We ran r²SCAN+rVV10 on a surface Si atom (bonded to 3 Si, and to Mo of the adsorbate; 0.4 Å below the adsorbate-free surface's top heavy atom) beside reacted MoO2Cl2 (split into ClMoO2 (on Si) and Cl (on Si)) on bare Si(100), with buckled dimers (p(2×2)) (coverage 0.85 per nm²) (remark: other products may be lower) and found that its smallest bond length d(Si–Si) is 2.32 Å, its maximum Si–Si bond length is 2.39 Å and its d(Si–Mo_ads) is 2.46 Å.